DFT results

We ran HSE06 (partly with r²SCAN force constants) + T-matrix and Boltzmann transport on the point defect Li_Ge in diamond-cubic Ge [Fd-3m] (1E20 defects/cm3 of charge -3, Li shifted off its lattice site (interstitial-like, adjacent vacancy), phonon scattering by carriers not included) (remark: the same calculation in r2SCAN missed its lab check on dopants that give free carriers; rough, as its electronic state depends on the k-points; rough, as an atom is too loosely held to be harmonic) and found that its mean phonon-defect scattering rate (0.5 THz) is 0.28 ns⁻¹, its mean phonon-defect scattering rate (1 THz) is 5.4 ns⁻¹, its mean phonon-defect scattering rate (1.5 THz) is 89 ns⁻¹, its mean phonon-defect scattering rate (2 THz) is 120 ns⁻¹, its mean phonon-defect scattering rate (3 THz) is 120 ns⁻¹ and its mean phonon-defect scattering rate (4 THz) is 100 ns⁻¹.
We ran r2SCAN on a C_O-C_Al pair in α-Al2O3 [R-3c] (defect charge of +3) (remark: such values missed their lab check, which had only other elements) and found that its initial-state Al 2p binding-energy shift from the perfect crystal (one atom 2.4 Å from the defect's centre) is 1.14 eV, its initial-state Al 2p binding-energy shift from the perfect crystal (one atom 2.9 Å from the defect's centre, the lower in value of 2 sorts there) is 1.41 eV, its initial-state Al 2p binding-energy shift from the perfect crystal (one atom 2.9 Å from the defect's centre, the higher in value of 2 sorts there) is 1.52 eV, its initial-state Al 2p binding-energy shift from the perfect crystal (one atom 3.0 Å from the defect's centre) is 1.38 eV, its initial-state Al 2p binding-energy shift from the perfect crystal (one atom 3.1 Å from the defect's centre) is 1.22 eV and its initial-state Al 2p binding-energy shift from the perfect crystal (one atom 3.5 Å from the defect's centre) is 1.07 eV.
We ran LDA on perovskite SrTiO3 with 1 Mg for Ti and 2 Ta for Ti in 4 formula units (lowest arrangement found, stress-free, space group P-1, pseudocubic axes a ≤ b ≤ c) (remark: the same calculation in r2SCAN+rVV10 missed its lab check; omits the quantum motion that keeps real SrTiO3 non-polar) and found that its soft-mode frequency along a is 81 cm-1, its soft-mode frequency along b is 69 cm-1, its soft-mode frequency along c is 69 cm-1, its soft-mode share of the ionic permittivity along a is 0.69, its soft-mode share of the ionic permittivity along b is 0.58 and its soft-mode share of the ionic permittivity along c is 0.15.
We ran r²SCAN+rVV10 on a surface Hf atom (bonded to 7 O; 1.8 Å below the adsorbate-free surface's top heavy atom) beside reacted HCOOH (split into CHO2 (on Hf) and H (on O)) on hydroxylated m-HfO2(-111) with terminal and bridging OH coverages of 2.3 and 2.3 nm⁻² (coverage = 0.76/nm2) (remark: other products may be lower) and found that its shortest bond length Hf-O is 2.06 Å and its longest bond length Hf-O is 2.28 Å.
We ran ωB97M-V//ωB97X-D3(BJ) on formation of a rearranged HOCO2⁺ ion via e⁻ + CO(OH)2 → HOCO2⁺ + H + 2e⁻ in the gas phase (parent molecule: carbonic acid) (remark: a structure keeps a stray imaginary mode) and found that its thermochemical threshold energy at 0 K is 16.01 eV.
When a Ga dangling bond (backed by three N) with added OH near the interface of Al2O3 on Al0.25Ga0.75N(0001) (at a depth of 0.8 Å in Al0.25Ga0.75N, measured from interface 1 between its Ga face (0001) and Al2O3) is calculated with r2SCAN (remark: one site in one model; shallow levels aren't counted; a lower structure may be missing; the passivant also bonds to other atoms), the stable charge across the gap of Al0.25Ga0.75N is 0.00 e.
We ran rev-vdW-DF2 on the step SiH4* + I* → SiH3* + HI* on Mo3Si(110) with Si termination and found that its Si-H distance in the transition state (breaking bond) is 4.40 Å, its H-I distance in the transition state (forming bond) is 1.64 Å, its magnitude of the transition state's imaginary frequency (rigid slab) is 141 cm-1, its net Bader charge on the adsorbate in the transition state is -0.13 e and its zero-point correction to the forward barrier is -0.06 eV.
When the point defect As_Be in wurtzite BeO [P63mc] is calculated with DD-RSH-CAM, the zero phonon line (hole capture at charge 0) is 6.67 eV, the relaxation energy (hole capture at charge 0) is 2.04 eV, the mean phonon energy (hole capture at charge 0) is 73 meV, the lower bound on the Huang Rhys factor (hole capture at charge 0) is 27.8, the classical barrier to nonradiative capture (hole capture at charge 0) is 2.64 eV and the emission peak if radiative (hole capture at charge 0) is 4.64 eV.
We ran harmonic transition-state theory on r²SCAN+rVV10//rev-vdW-DF2 on the reaction NH3* → NH2* + H* on Ru(0001) precovered with 1.3 dmpd per nm² (1.59 nm² cell, dmpd: 2,4-dimethylpentadienyl) (remark: the same calculation in rev-vdW-DF2 missed its lab check on clean surfaces' barriers; any barrier to entering the layer is left out) and found that its log10 of the reaction probability per collision from the gas (300 °C, if the layer doesn't block it) is -2.8.
When B4 Zn0.67Mg0.33O with 8.33% Se occupancy of the anion site (zero external stress, random alloy modelled by one Zn32Mg16O44Se4 SQS, no domain walls) is calculated with HSE06 (remark: not checked against measurements), the elastic constant C11 is 190 GPa, the elastic constant C12 is 102 GPa, the elastic constant C13 is 90 GPa, the elastic constant C33 is 189 GPa and the elastic constant C44 is 44 GPa.
When dissociative electron attachment to gas-phase Ge2H6 yielding GeH2(GeH3)⁻ + H is calculated with r²SCAN-D4//ωB97X-D3(BJ) (remark: not checked against measurements), the thermochemical threshold energy at 0 K is 1.33 eV.
We ran PBE0-D3(BJ)//ωB97X-D3(BJ) on the vapor-phase elimination of atomic F from CF3CHFCHF2 to give CHF2CHCF3 (parent molecule: 1,1,1,2,3,3-hexafluoropropane) (remark: not checked against measurements) and found that its bond dissociation energy at 0 K is 4.52 eV.
We ran transition-state theory on HSE06-D3(BJ)//r²SCAN+rVV10 on the reaction O-[C3H9Si]* + Hf(NMe2)4 → O-Hf(NMe2)3* + [C3H9Si]NMe2 (Hf(NMe2)4 = tetrakis(dimethylamido)hafnium) at a full inhibitor layer of (dimethylamino)trimethylsilane (bound by SiMe3(NMe2) + H* → SiC3H9* + C2H7N; 2.7 per nm²) on amorphous WO3 with 4.1 OH per nm² (a model of tungsten's native oxide) (1.46 nm² cell, gas at 10 Pa) (remark: not checked against measurements; a lower path may exist; a surface atom is drawn up, over an unknown barrier; an unconfirmed saddle; one patch of a glass that a learned potential made; with estimated vibrations) and found that its Arrhenius activation energy of the reaction from the adsorbed state (250 °C) is 2.31 eV, its log10 of the rate constant of the reaction from the adsorbed state in s⁻¹ (250 °C) is -12.7, its log10 of the reverse rate constant in s⁻¹ (250 °C) is 2.7 and its log10 of the reaction probability per collision (250 °C) is -25.6.
When tetragonal Ni4YP2 [P42/mnm] (after r2SCAN structural relaxation) is calculated with LAK + Boltzmann transport with a constant mean free path (remark: the same calculation in r2SCAN missed its lab check), the ordinary weak-field Hall coefficient at 295 K (negative if electron-like) (field along a) is 0.887 ×10⁻¹⁰ m³/C, the ordinary weak-field Hall coefficient at 295 K (negative if electron-like) (field along c) is 6.40 ×10⁻¹⁰ m³/C and the ordinary weak-field Hall coefficient at 295 K (negative if electron-like) (averaged over directions) is 2.73 ×10⁻¹⁰ m³/C.
We ran RPBE ΔSCF on r²SCAN+rVV10 geometries on an O atom (in C3H5O2; bonded to C, and to Ta of the surface; one of 2 alike) of reacted EtCOOH (split into C3H5O2 (on Ta) and H (on Ta)) on structurally distorted (100)-oriented cubic TaN with a bare surface (coverage = 0.65/nm2) (remark: its lab check passed, but had no case like this; the thin slab distorts; the surface is metastable, as it has a lower form; the slab is probably too thin, so it may be 0.4 eV off; other products may be lower) and found that its core-level O 1s binding energy (from the Fermi level, calibrated to one measured line) is 532.38 eV.
When cubic YB12 [Fm-3m] (after r2SCAN structural relaxation) is calculated with LAK + Boltzmann transport with a constant relaxation time (remark: the same calculation in r2SCAN missed its lab check on Hall coefficients for a constant mean free path), the ordinary weak-field Hall coefficient at 295 K (negative if electron-like) is -4.53 ×10⁻¹⁰ m³/C.